{"formula": "AgCoY₄", "sg": "C2/c, no. 15", "case": "(100) surface plane, 8.1 Å thick", "xc": "r2SCAN", "remark": "doubtful: the cells may differ in a second way, such as a distortion that only some of them made, so their differences needn't come from the stated change", "work function φ [eV]": 3.2}
{"formula": "Cd₂Sr", "sg": "Imma, no. 74", "case": "(110) surface plane, 8.5 Å thick", "xc": "r²SCAN+D3(BJ)-ATM", "work function φ [eV]": 3.0}
{"formula": "sodium hexafluorostannate (Na₂SnF₆)", "sg": "P3̄1m, no. 162", "case": "O_F defect, substituted fraction x = 1/36", "xc": "PBEsol", "energy of substitution [eV]": 3.8}
{"formula": "Ga₂InBAs₄", "sg": "R3m, no. 160", "xc": "PBEsol", "wavenumber of the lowest-lying optical phonon at the Brillouin zone centre (negative if imaginary) [1/cm]": 39.36}
{"formula": "HgSbTeI", "sg": "Cm, no. 8", "case": "(010) surface plane, 4.2 Å thick", "xc": "revTPSS", "remark": "doubtful: it includes the strain energy of another functional's geometry", "specific surface energy [J/m^2]": 0.1}
{"formula": "NaBGeO₄", "sg": "I4̄, no. 82", "case": "(100) surface plane, 9.6 Å thick", "xc": "vdW-DF-cx", "E_vac − E_CBM [eV]": 4.3}
{"formula": "CuTiZr₂", "case": "(110)-oriented slab, ≈11 Å thick, Cu → Ag substitution at the outermost Cu sites", "xc": "HSE06", "work function φ [eV]": 4.0}
{"formula": "Ga₈P₅As₃", "sg": "P3m1, no. 156", "case": "V_Ga⁰ defect (site 2 of 8), simulation box of 48 atoms", "xc": "BEEF-vdW", "remark": "doubtful", "calculated maximum gap around the Fermi energy [eV]": 0.626}
{"formula": "CuUCsS₃", "sg": "Cmcm, no. 63", "case": "Cd_Cu defect, doped with 16.7% cadmium", "xc": "PBEsol", "a-axis length [Å]": 3.939, "lattice parameter b [Å]": 15.22, "c [Å]": 10.19, "average distance from the impurity site to the 4 nearest atoms [Å]": 2.501, "ΔV_atom/V_atom [%]": 1.755}
{"formula": "Ga₅P₂As₃", "sg": "Imm2, no. 44", "xc": "r²SCAN+D3(BJ)", "CBM effective mass [mₑ]": 0.08}
{"formula": "NbTa₇N₈", "sg": "P6̄m2, no. 187", "xc": "PBEsol", "formation energy from the elements [eV per atom]": -1.3}
{"formula": "Ca7Sn2GeN2", "sg": "Cmmm", "case": "neutral Ca vacancy (site 2 of 4), 24-atom cell", "xc": "PBEsol", "density of states within about 0.4 eV of the Fermi energy [states/eV per atom]": 0.359}
{"formula": "MoWSnS₆", "case": "V_S⁰ defect (next to 1 Sn and 2 W) in a sheet, simulation box of 27 atoms", "xc": "vdW-DF2", "ionization energy [eV]": 5.7}
{"formula": "Pt₅Fe₄V", "sg": "P4/mmm, no. 123", "xc": "SevenNet-l3i5 (machine-learned potential)", "wavenumber of the lowest-lying optical phonon at the Brillouin zone centre (negative if imaginary) [1/cm]": 36.13}
{"formula": "TiNi3Si4", "sg": "Pm", "case": "neutral Si vacancy (site 3 of 4), 32-atom cell", "xc": "HSE06", "density of states within about 0.4 eV of the Fermi energy [states/eV per atom]": 0.372}
{"formula": "Al₃RuNb₈C₄", "sg": "Imm2, no. 44", "case": "V_C⁰ defect (site 2 of 2), simulation box of 32 atoms", "xc": "r2SCAN", "density of states within about 0.4 eV of the Fermi energy [states/eV per atom]": 0.478}
{"formula": "In₃La₁₀Sb₃", "sg": "P6̄2m, no. 189", "case": "Inᵢ⁰ defect, simulation box of 32 atoms", "xc": "PBEsol", "density of states within about 0.4 eV of the Fermi energy [states/eV per atom]": 1.062}
{"formula": "MgY3Ni8", "sg": "Cm", "case": "neutral Y vacancy (next to 12 Ni and 4 Y), 36-atom cell, from the pure elements", "xc": "BEEF-vdW", "remark": "doubtful: it includes the strain energy of another functional's geometry", "energy of formation [eV]": 1.0}
{"formula": "Sb₂Se₂Te", "sg": "R3m, no. 160", "case": "Mg_Sb defect (next to 3 Se and 3 Te), substituted fraction x = 1/14", "xc": "r²SCAN+D3(BJ)", "calculated maximum gap around the Fermi energy [eV]": 0.579, "calculated energy of the lowest unoccupied state relative to the highest occupied state [eV]": 0.000}
{"formula": "Al₂InSc₂N₅", "sg": "Imm2, no. 44", "case": "(010) surface plane, 8.8 Å thick", "xc": "HSE12", "ionization energy [eV]": 4.9}
{"formula": "cobalt dicyanamide (CoC₄N₆)", "sg": "Pnnm, no. 58", "case": "Fe_Co defect, substituted fraction x = 1/4", "xc": "r2SCAN", "remark": "doubtful: the cells may be in different spin or electronic states, so their differences needn't come from the stated change", "net spin magnetization integrated over the cell [Bohr magnetons]": 5.002, "max. atomic spin moment m_s [Bohr magnetons]": 1.749}
{"formula": "tungsten diarsenide (WAs₂)", "sg": "C2/m, no. 12", "case": "Fe_W defect, substituted fraction x = 1/12", "xc": "PET-OMat-S (machine-learned potential)", "energy of substitution [eV]": 0.4}
{"formula": "Ga₃MnY₂", "sg": "P6₃/mmc, no. 194", "case": "(101̄0) surface plane, 9.5 Å thick", "xc": "MACE-MPA-0 (machine-learned potential)", "specific surface energy [J/m^2]": 1.1}
{"formula": "Al₄PAs₃", "sg": "I4̄2m, no. 121", "case": "Sb_P defect, substituted fraction x = 1/5", "xc": "vdW-DF3-opt2", "energy of substitution [eV]": 1.2}